Simulation summary

amorphous HfO2 with 6.7 OH per nm², reaction [C6H5FN]* + HfCl4 → Cl* + [C6H5FN]HfCl3 at a full inhibitor layer of FC6H4NH2 (bound by FC6H4NH2 + OH* → C6H5NF* + H2O; 3.3 per nm²), less one molecule per cell,, 1.19 nm² cell, gas at 10 Pa
functional: transition-state theory on ωB97M-V//r²SCAN+rVV10
remark: not checked against measurements; from a constrained structure, not a true saddle; in the adsorbed product the ligand only bridges to the surface; one patch of a glass that a learned potential made; with estimated vibrations
log10(net TOF / s⁻¹) at 150 °C, without competing reactions: -15.5
log10(net TOF / s⁻¹) at 250 °C, without competing reactions: -8.8
log10(net TOF / s⁻¹) at 350 °C, without competing reactions: -4.2